DFT results

1. hexagonal Cr2AlN (P63/mmc): PET-OMat-S (machine-learned potential) mean atomic volume 11.0 A^3/atom
2. orthorhombic Pb3SnS4 (Cmmm), at 6 GPa: r2SCAN mean atomic volume 23.9 A^3/atom
3. orthorhombic SrAuSn2 (Cmcm), +1% uniaxial strain parallel to [100]: PBEsol mean atomic volume 27.0 A^3/atom
4. hexagonal PtCo3Ge2 (P-6m2): r2SCAN mean atomic volume 12.9 A^3/atom